HSE06 predicts that Sn on the In site in InGa3Al2As6 in P1, no. 1 (1 in 4) (remark: doubtful) has a ΔE_sub of 1.53 eV.
HISS+SOC gives the Ag2CdSiSeTe3 (010) surface in Cm, no. 8 (8.8 Å film) a calculated electronic band gap of 1.83 eV.
PBEsol gives a neutral vacancy on the S sublattice in Zn3SSeTe in Imm2, no. 44 (30-atom cell) an average outward breathing displacement of the defect's nearest neighbours of -0.184 Å and a largest displacement of a host atom of 1.284 Å.
r2SCAN+SOC predicts that Sc on the Ca site in CaMgNiGe2 in I-4m2, no. 119 (1 in 5) has a ΔE_sub of -0.08 eV.